First-principles data

ZrOS (P213) / hybrid DFT (HSE06) / calculated band-gap energy 3.52 eV
monoclinic ordered Hf0.5Zr0.5O2 (P21), temperature: 300 / Boltzmann equation in r²SCAN / r2SCAN direction-averaged lattice thermal conductivity κL at 300 K 8.6 W/mK / 300 K lattice thermal conductivity (LTC) in the lowest-κ direction from r2SCAN Boltzmann transport calculations 7.77 W/mK / lattice thermal conductivity anisotropy ratio κ_max/κ_min at 300 K (BTE, r2SCAN) 1.27 / mean fractional phonon linewidth ⟨Γ/ω⟩ at T = 300 K from r²SCAN 1.8 % / relative coherence contribution to the lattice thermal conductivity at 300 K (BTE, r2SCAN) 4.76 %
monoclinic Ca1 O6 Sr5 (C2/m) / DFT (r2SCAN) / net magnetization 0.00 μB per atom
orthorhombic Cu1 Mg1 O6 Pt2 (Cmmm), temperature: 300 / Boltzmann equation in r²SCAN+U / average frequency-normalised phonon broadening at 300 K from r2SCAN+U Boltzmann transport calculations 1.24 % / κC/(κP + κC) at T = 300 K (r2SCAN+U phonon BTE) 0.94 %